We ran PBEsol ΔSCF on r²SCAN geometries on substitutional zirconium in diamond-cubic Ge (at the measured lattice, charge 0, atom: Ge with 3 Ge at 2.41 to 2.53 Å and 1 Zr at 2.57 Å, 2.6 Å from the defect) (remark: such values missed their lab check; one k-point can split like atoms by about 0.3 eV) and found that its core-level Ge 2p binding-energy shift (relative to the perfect crystal) is -0.47 eV.